With r²SCAN+rVV10, we obtain for the (001) surface of Bi5 Ca1 Y4 (Immm) (terminated by a half-occupied layer of CaBi, with Y beneath) an isotropic surface stress f (tensile positive) of 0.7 N/m.

With r²SCAN with HSE06 band edges, we obtain for Se_P in Ca1 P1 (P-62m) (4h position, fractional coordinates 1/3, 2/3, 0.2) (remark: further charges may be stable) an unpaired electron number in the q = 0 state of 1 and an unpaired electron number in the q = -1 state of 0.00.

With RPA+ on r²SCAN's orbitals, we obtain for Nb migration by the vacancy mechanism in ZrO2 (monoclinic, on Zr's site, paired with a vacancy of Zr, charge -3) (remark: this method missed its lab check) an E_mig for diffusion along [0 0 1] of 3.21 eV.

With r²SCAN+rVV10 with HSE06 band edges, we obtain for Co_Ca in olivine-type Ca2SiSe4 (on the 4a site, fractional coordinates 0, 0, 0) an emission FWHM at 300 K for hole capture in charge state -1 of 0.27 eV.